Crystal; Case; Theory; Remark; Result
amorphous In-Zn mixed oxide with a molar In-to-Zn ratio of 1:3; "Zn atom (bonded to 4 O; 3.53 Å from the defect) at an O vacancy (charge +2; the missing O was bonded to 1 In and 2 Zn; nearest metals Zn at 2.2 Å, In at 2.2 Å, Zn at 2.2 Å, Zn at 2.5 Å and Zn at 2.8 Å)"; HSE06 on r2SCAN geometries; "such values missed their lab check; a learned potential made the glass"; ⁶⁷Zn C_Q -17.2 MHz
amorphous In-Zn mixed oxide with a molar In-to-Zn ratio of 1:5; "Zn atom (bonded to 4 O; 3.91 Å from the defect) at an O vacancy holding two H (charge +2; as one H on metal and a hydroxyl; the missing O was bonded to 4 Zn; nearest metals Zn at 1.7 Å, Zn at 2.0 Å, Zn at 2.2 Å, Zn at 2.6 Å and In at 3.1 Å)"; r²SCAN; "such values missed their lab check; a learned potential made the glass; includes a lasting rearrangement of the glass"; "⁶⁷Zn C_Q -13.4 MHz; quadrupole asymmetry parameter η 0.25"
a-In–Ga–Zn–O with cation ratio In:Ga:Zn = 2:1:3; "Zn atom (bonded to 4 O; 3.95 Å from the defect) at interstitial H (charge -1; as H on metal; nearest metals Zn at 1.7 Å, Ga at 1.8 Å, In at 2.6 Å, Ga at 3.0 Å and Zn at 3.0 Å)"; LAK on r2SCAN geometries; "such values missed their lab check; a learned potential made the glass; usually not the lowest form at this charge"; ⁶⁷Zn C_Q 29.0 MHz
amorphous Ga-Zn mixed oxide with a molar Ga-to-Zn ratio of 1:1; "Zn atom (neighbours O at 1.88, 1.93, 2.01 and 2.25 Å; nearest metal Ga at 2.84 Å; 2.48 Å from the defect) at interstitial H (charge +1; as a hydroxyl; nearest metals Ga at 2.3 Å, Zn at 2.4 Å, Zn at 2.5 Å, Ga at 2.7 Å and Ga at 2.8 Å)"; HSE06 on r2SCAN geometries; "such values missed their lab check; a learned potential made the glass"; "⁶⁷Zn C_Q -39.1 MHz; quadrupole asymmetry parameter η 0.68"
amorphous In-Zn mixed oxide with a molar In-to-Zn ratio of 2:1; "Zn atom (bonded to 4 O; 3.78 Å from the defect) (the lower in coupling of 2 such) at an O vacancy (charge +2; the missing O was bonded to 3 In; nearest metals In at 2.0 Å, In at 2.3 Å, Zn at 3.3 Å, In at 3.3 Å and In at 3.6 Å)"; LAK on r2SCAN geometries; "such values missed their lab check; a learned potential made the glass; the structure isn't a minimum in HSE06; includes a lasting rearrangement of the glass"; ⁶⁷Zn C_Q -25.4 MHz
amorphous Ga-Zn oxide (Ga:Zn = 5:1); "Zn atom (bonded to 4 O and 1 H; to 4 O without the defect; 1.74 Å from the defect) at interstitial H (charge -1; as H on metal; nearest metals Ga at 1.7 Å, Zn at 1.7 Å, Ga at 3.0 Å, Ga at 3.1 Å and Ga at 3.2 Å)"; LAK on r2SCAN geometries; "such values missed their lab check; a learned potential made the glass; usually not the lowest form at this charge; includes a lasting rearrangement of the glass"; ⁶⁷Zn C_Q -17.1 MHz
amorphous In-Ga-Zn oxide (In:Ga:Zn = 1:4:1); "Zn atom (with a share of the trapped electrons; neighbours O at 1.89, 1.95 and 2.09 Å; nearest metal In at 2.61 Å; 3.49 Å from the defect) at interstitial H (charge -1; as a hydroxyl; nearest metals Ga at 2.3 Å, Ga at 2.5 Å, Ga at 2.5 Å, Ga at 2.9 Å and In at 3.3 Å)"; HSE06 on r2SCAN geometries; "such values missed their lab check; a learned potential made the glass; metals trap two of the electrons, and in HSE06 such forms are almost never as stable as charge +1; includes a lasting rearrangement of the glass"; "⁶⁷Zn C_Q 24.8 MHz; quadrupole asymmetry parameter η 0.36"
amorphous In-Ga-Zn oxide (In:Ga:Zn = 1:3:6); "Zn atom (bonded to 4 O; 3.08 Å from the defect) at interstitial H (charge -1; as a hydroxyl; nearest metals Zn at 2.3 Å, Zn at 2.4 Å, Ga at 2.6 Å, Zn at 2.6 Å and In at 3.0 Å)"; LAK on r2SCAN geometries; "such values missed their lab check; a learned potential made the glass; metals trap two of the electrons, and in HSE06 such forms are almost never as stable as charge +1; includes a lasting rearrangement of the glass"; ⁶⁷Zn C_Q 16.9 MHz
amorphous Ga-Zn mixed oxide with a molar Ga-to-Zn ratio of 1:2; "Zn atom (bonded to 3 O and 1 H; to 4 O without the defect; 1.76 Å from the defect) at an O vacancy holding two H (charge 0; as two H on metals; the missing O was bonded to 1 Ga and 3 Zn; nearest metals Zn at 2.0 Å, Ga at 2.2 Å, Zn at 2.3 Å, Zn at 2.3 Å and Ga at 3.3 Å)"; LAK on r2SCAN geometries; "such values missed their lab check; a learned potential made the glass; the sign means little, as η is near 1"; ⁶⁷Zn C_Q -30.9 MHz
a-In–Ga–Zn–O with cation ratio In:Ga:Zn = 1:1:2; Zn atom (bonded to 4 O at 1.94 to 2.14 Å) (the lower in coupling of 2 such), defect-free, quenched sample 7; LAK on r2SCAN geometries; "such values missed their lab check; a learned potential made the glass"; ⁶⁷Zn C_Q -22.6 MHz
amorphous In-Ga-Zn oxide (In:Ga:Zn = 1:2:1); "Zn atom (bonded to 4 O; 3.47 Å from the defect) at interstitial H (charge -1; as a hydroxyl; nearest metals Ga at 2.5 Å, Ga at 2.5 Å, Ga at 2.8 Å, In at 2.8 Å and In at 3.0 Å)"; r²SCAN; "such values missed their lab check; a learned potential made the glass; it may ionize in a larger cell; metals trap two of the electrons, and in HSE06 such forms are almost never as stable as charge +1; includes a lasting rearrangement of the glass; the sign means little, as η is near 1"; "⁶⁷Zn C_Q 27.4 MHz; quadrupole asymmetry parameter η 0.95"
a-In–Ga–Zn–O with cation ratio In:Ga:Zn = 2:1:2; "Zn atom (bonded to 4 O; to 5 O without the defect; 2.20 Å from the defect) at an O vacancy with one H 2.9 Å away (charge -1; as H on metal; the missing O was bonded to 2 Ga and 1 Zn; the metals nearest to the vacant site are In at 2.1 Å, In at 2.1 Å, Zn at 2.2 Å, Zn at 3.3 Å and Ga at 3.4 Å)"; r²SCAN; "such values missed their lab check; a learned potential made the glass; it may ionize in a larger cell; metals trap two of the electrons, and in HSE06 such forms are almost never as stable as charge +1; includes a lasting rearrangement of the glass"; "⁶⁷Zn C_Q -28.3 MHz; quadrupole asymmetry parameter η 0.55"